Computed values

According to SevenNet-0 (machine-learned potential), RuNiAl2 [P4/mmm] has an E_form of -0.73 eV atom⁻¹. At the DFT (LDA) level, monoclinic VReSe4 [Cm, monoclinic] (pressurized to 2 GPa) shows an average DOS within approximately ±0.2 eV of the Fermi level of 0.401 states/eV per atom.